With Stillinger-Weber (force field), we obtain for HgZnSeTe (R3m) (+2.4% biaxial strain in the (0001) plane) an energy relative to the unstrained cell of 8.799 meV/atom and a mean in-plane stress, positive in tension of 2.089 GPa.
Calculations on Mo2S3Se (P21/m) (-2.4% biaxial strain in the (001) plane) with GFN1-xTB (tight binding) (remark: doubtful: it relaxed to a cell whose proportions differ from the given one's by over 8%) yield an energy relative to the unstrained cell of 12.32 meV/atom and a mean in-plane stress, positive in tension of -4.618 GPa.
With PET-MAD-S 1.6 (machine-learned potential), we obtain for Ge5Si (P3m1) (+2% equibiaxial strain in (0001), other strain components zero) an energy relative to the unstrained cell of 8.743 meV/atom and a mean in-plane stress, positive in tension of 2.998 GPa.
With SevenNet-l3i5 (machine-learned potential), we obtain for orthorhombic perovskite FeO3Ti (+2% isotropic strain within the (100) plane) (remark: not the ground state) an energy relative to the unstrained cell of 6.706 meV/atom and a mean in-plane stress, positive in tension of 5.165 GPa.
With PBE, we obtain for a sheet of Hf2Zr3S10 (-1.2% biaxial strain in its plane) an energy relative to the unstrained cell of 3.268 meV/atom and a mean in-plane stress, positive in tension of -1.151 N/m.
Calculations on the Pt-Pd-Au-In compound PtPdAuIn (Pmm2) (+0.5% isotropic strain within the (001) plane) with PET-OMat-S (machine-learned potential) yield an energy relative to the unstrained cell of 0.504 meV/atom and a mean in-plane stress, positive in tension of 0.938 GPa.
With r2SCAN, we obtain for potassium magnesium phosphide (KMgP) (P4/nmm) (-4.5% isotropic strain within the (110) plane) an energy relative to the unstrained cell of 28.46 meV/atom and a mean in-plane stress, positive in tension of -4.506 GPa.
With PET-MAD-S 1.6 (machine-learned potential), we obtain for dipotassium sodium hexafluoroaluminate (Fm-3m) (-0.75% isotropic strain within the (111) plane) an energy relative to the unstrained cell of 0.497 meV/atom and a mean in-plane stress, positive in tension of -0.781 GPa.
With SevenNet-0 (machine-learned potential), we obtain for MnCoPtNi (Pmmm) (+3% biaxial strain in the (001) plane) an energy relative to the unstrained cell of 6.260 meV/atom and a mean in-plane stress, positive in tension of 2.469 GPa.
Calculations on tungsten disulfide (P63/mmc) (+3.6% isotropic strain within the (0001) plane) with GFN1-xTB (tight binding) yield an energy relative to the unstrained cell of 30.70 meV/atom and a mean in-plane stress, positive in tension of 7.566 GPa.
Calculations on sodium potassium nickel fluoride (NaKNiF4) (I4mm) (+2.4% equibiaxial strain in (001), other strain components zero) with MACE-MPA-0 (machine-learned potential) yield an energy relative to the unstrained cell of 5.347 meV/atom and a mean in-plane stress, positive in tension of 2.261 GPa.
With PET-OMat-S (machine-learned potential), we obtain for zirconium tungsten molybdenum nitride (Zr2WMo3N6) (P3m1) (-2% isotropic strain within the (11-20) plane) an energy relative to the unstrained cell of 15.98 meV/atom and a mean in-plane stress, positive in tension of -11.89 GPa.
With PET-MAD-S 1.6 (machine-learned potential), we obtain for C2SiSn (P-4m2) (+1.6% [100] uniaxial strain) an energy relative to the unstrained cell of 3.267 meV/atom and a uniaxial stress, positive in tension of 5.065 GPa.
Calculations on a sheet of TaWS4 (+1.5% biaxial strain in its plane) with PET-MAD-S 1.6 (machine-learned potential) yield an energy relative to the unstrained cell of 6.446 meV/atom and a mean in-plane stress, positive in tension of 2.174 N/m.
Calculations on wurtzite gallium nitride (+2% [0001] uniaxial strain) with PET-OMAD-S (machine-learned potential) yield an energy relative to the unstrained cell of 4.665 meV/atom and a uniaxial stress, positive in tension of 6.481 GPa.
With PBE, we obtain for barium calcium titanium oxide (BaCaTi2O6) (P4mm) (+2% equibiaxial strain in (001), other strain components zero) an energy relative to the unstrained cell of 9.911 meV/atom and a mean in-plane stress, positive in tension of 5.918 GPa.